{"compound": "Ba₂ZnF₆", "space_group": "P3̄m1, #164", "system": "-0.75% strain applied along the [0001] axis", "method": "HISS", "calculated direct band gap [eV]": 9.492}
{"compound": "HgZn2SeTe2", "space_group": "Imm2", "system": "-0.5% uniaxial strain along [010]", "method": "HSE", "calculated direct band gap [eV]": 1.079, "elastic strain energy [meV/atom]": 0.135, "σ_uniaxial (tensile > 0) [GPa]": -0.300}